DFT results

Compound  Symmetry  Theory  Result
Sc3B5O12  Pmna  r2SCAN meta-GGA  mean Bader atomic volume of scandium 8.4 Å³; mean Bader atomic volume of boron 1.1 Å³; mean Bader atomic volume of oxygen 11.5 Å³
K2BaNpTe4 (potassium barium neptunium telluride)  P2/m  r²SCAN+rVV10  mean Bader atomic volume of potassium 23.3 Å³; mean Bader atomic volume of barium 28.7 Å³; mean Bader atomic volume of neptunium 23.3 Å³; mean Bader atomic volume of tellurium 53.9 Å³
Rb2Sr(CO3)2  R-3m  r2SCAN meta-GGA  mean Bader atomic volume of rubidium 24.6 Å³; mean Bader atomic volume of strontium 17.2 Å³; mean Bader atomic volume of carbon 3.5 Å³; mean Bader atomic volume of oxygen 16.8 Å³
Ca2Au4Al3  Cmce  r2SCAN meta-GGA  mean Bader atomic volume of calcium 13.4 Å³; mean Bader atomic volume of gold 30.2 Å³; mean Bader atomic volume of aluminum 9.3 Å³